First-principles data

crystal; space group; case; functional; remark; result
trigonal AlTa₃Co₈; #156; -; DFT (PBE); -; "DOS near EF (about ±0.4 eV) 1.211 states/eV per atom; spin polarisation of the electronic states near the Fermi level -3.62 %; largest single-site spin moment (m_max) 0.160 Bohr magnetons"
Ti₄SeS₇; -; isolated sheet, uniaxial ε = +1.5% along the shortest lattice translation; GFN1-xTB (tight binding); doubtful: the cells may differ in a second way, such as a distortion that only some of them made, so their differences needn't come from the stated change; "E(ε) − E(0) 0.871 meV atom⁻¹; σ2D (uniaxial, tensile positive) 0.650 N/m"
monoclinic PbRu₃O₈; #12; -2% [001] uniaxial strain; WC; -; DOS near EF (about ±0.4 eV) 0.587 states/eV per atom
orthorhombic Hf₄CN₂; #67; (001) biaxial strain, ε = -0.8%; DFT (PBEsol); -; "longest C–X distance (X = first-shell neighbor) 2.255 angstrom; strain along the (001) plane normal 0.649 %"
SnGe; Cm; -0.5% biaxial strain in the (001) plane; DFT (PBE); -; "a-axis lattice constant 6.143 angstrom; b-axis length 5.588 angstrom; c-axis lattice parameter 11.13 angstrom; mass per unit volume 6.650 g/cm³; mean distance to the closest neighbouring atom 2.766 angstrom; d_min(Ge–first shell) 2.688 angstrom"
rutile IrO₂; -; -1.5% [001] uniaxial strain; DFT (PBE); -; DOS near EF (about ±0.2 eV) 0.469 states/eV per atom
tetragonal NiCuAl₂; #123; (100) biaxial strain, ε = -0.5%; DFT (PBE); -; mean atomic volume 12.6 Å³/atom
tetragonal GeZnS₂; #99; under 6 GPa pressure; r2SCAN+rVV10; -; "DOS near EF (about ±0.2 eV) 0.215 states/eV per atom; average band velocity magnitude at EF 4.547 10⁵ m/s"